Computed values

clean Ru(0001) vs. amorphous SiO₂ with 4.1 OH/nm², initial uptake of tricarbonyl(1,3-cyclohexadiene)ruthenium after the inhibitor aniline (100 Pa; a full layer wherever it stays), precursor supplied at 10 Pa; transition-state theory on optB88-vdW//r2SCAN+rVV10 (no better than guessing on published processes) (remark: r2SCAN+rVV10 missed its lab check on sticking probabilities; first steps on ideal surfaces, not a film's selectivity; one patch of a glass that a learned potential made; the limits are for a further step that takes 1 s or no time; the slab has a lower form; this approach missed its lab check on selectivity; uptake on Ru(0001) is rough; uptake on SiO2 may be too low); lower bound on log10 of the ratio of uptake rates, Ru(0001) to SiO₂, at 150 °C 1.5; lower bound on log10 of the ratio of uptake rates, Ru(0001) to SiO₂, at 250 °C 2.3; lower bound on log10 of the ratio of uptake rates, Ru(0001) to SiO₂, at 350 °C 2.8; upper limit of the common logarithm of the uptake rate on Ru(0001) divided by that on SiO₂, 150 °C 10.0; upper limit of the common logarithm of the uptake rate on Ru(0001) divided by that on SiO₂, 250 °C 10.7; upper limit of the common logarithm of the uptake rate on Ru(0001) divided by that on SiO₂, 350 °C 9.7